DFT results

At the DFT-r2SCAN level, ReCoIn (I4mm) shows a ΔH_f of 0.29 eV per atom.
According to PET-OMat-S (machine-learned potential), CoAg3Au3In5 (P3m1) has a ΔH_f of 0.06 eV per atom.
According to DFT-r2SCAN, FeCuGa2 (P4/mmm, #123) (remark: doubtful: it relaxed to a cell whose proportions differ from the given one's by over 8%) has a ΔH_f of -0.04 eV per atom.
According to MS2, Mg5Sn3 (P4/mmm, #123) (remark: doubtful: it includes the strain energy of another functional's geometry) has a ΔH_f of -0.12 eV per atom.